DFT results

Calculations on V4CN3 [No. 187] with r²SCAN yield a bulk modulus K of 336 GPa.
Calculations on LiTiAlB6 [No. 183] with r²SCAN yield a bulk modulus K of 157 GPa.
With r2SCAN+U, we obtain for Nd3Ni2Ta3O14 [C2] a bulk modulus K of 178 GPa.
Calculations on B4O3N2 [No. 15] with r2SCAN+rVV10 yield a bulk modulus K of 97 GPa.
Calculations on Cs2PbGe [No. 112] with r²SCAN yield a bulk modulus K of 11 GPa.
With r²SCAN, we obtain for Er4Pt3Ga [No. 25] a bulk modulus K of 106 GPa.
With r²SCAN, we obtain for GaV2O4 [I41/amd] a bulk modulus K of 209 GPa.
Calculations on Ni2Ir2Cu [C2/m] with r2SCAN+rVV10 yield a bulk modulus K of 260 GPa.